1. ZnTi2O (space group Cmcm): PBEsol E_f -1.44 eV per atom
2. Nb4GeSe8 (space group F-43m): r2SCAN E_f -0.85 eV per atom